Simulation summary

Within vdW-DF2, H2S on the bare palladium (111) surface (non-dissociative adsorption, θ = 0.95 nm⁻²) is found to have a shortest adsorbate–surface S–Pd distance of 2.45 Å.